Simulation summary

OH-terminated α-cristobalite SiO$_{2}$(101) with 4.9 single Si-OH groups per nm², band of the antisymmetric C-H stretch of CH3 bonded to Si (6 modes per cell) at the reacting site before the step O-SiMe3* + AlCl3 → O-AlCl2* + SiMe3Cl (earlier: SiMe3(NMe2) binds at O-H and loses NMe2 as HNMe2), computational cell 1.6 nm² in area by r2SCAN+rVV10 → average length of the stretching bonds 1.095 angstrom, Cartesian interatomic force constant along the bond 30.0 eV/Å²